Simulation summary

Task: estimate the MS-B86bl result for the (001) face of SiSn [P4322] (7.4 Å film, hydrogen-capped).
Answer: electron affinity 3.4 eV

Task: estimate the HSE06 result for the (100) face of scandium orthotantalate [Pmn21] (7.8 Å film).
Answer: electron affinity 2.4 eV

Task: estimate the HSE03 result for an isolated sheet of GeSe10Sn4 [C2/m] (2 layers).
Answer: electron affinity 5.4 eV

Q: What does HSE06 give for the (11-20) surface of CuGePS [R3m] (9.3 Å film)?
A: The electron affinity is 4.7 eV.

Task: estimate the HLE17 result for the (010) face of cadmium(II) telluride [Pbca] (9.2 Å film).
Answer: electron affinity 4.6 eV
When CdTe (F-43m) is measured, the electron affinity is 4.28 eV (p-type).

Task: estimate the WC result for a sheet of InSbO3.
Answer: electron affinity 2.4 eV

Task: estimate the r2SCAN+rVV10 result for the (110) face of CsLiO4Se [F-43m] (8.6 Å film).
Answer: electron affinity 2.6 eV

Task: estimate the PBEsol result for the (11-20) face of AsBeLi [P63mc] (9.6 Å film).
Answer: electron affinity 3.4 eV

Q: What does r2SCAN+D3(BJ) give for an isolated sheet of F8MgO2V2 [C2/m] (2 layers)?
A: The electron affinity is 6.4 eV.

Task: estimate the r²SCAN result for a (11-20)-cut slab of BaBiK (about 12 Å thick, with Rb for the outermost K).
Answer: electron affinity 2.2 eV

Q: What does LDA give for the (100) face of Cd5Se4Te [I-4] (14.6 Å film)?
A: The electron affinity is 5.1 eV.

Task: estimate the HSE06 result for the (11-20) face of BaRh2Sb [R-3m] (9.0 Å film) (remark: doubtful).
Answer: electron affinity 3.0 eV

Task: estimate the LAK result for an isolated sheet of C2F6MgO6S2 [R-3] (2 layers).
Answer: electron affinity 0.9 eV

Q: What does LDA give for a sheet of ZrP2O6F2 [P-3m1] (3 layers)?
A: The electron affinity is 4.0 eV.

Q: What does PBEsol give for the (100) face of AuFrSe [Cmcm] (10.9 Å film)?
A: The electron affinity is 2.6 eV.

Task: estimate the WC result for the (10-10) face of Pb5S4Se2Sn [P-3m1] (7.3 Å film).
Answer: electron affinity 4.1 eV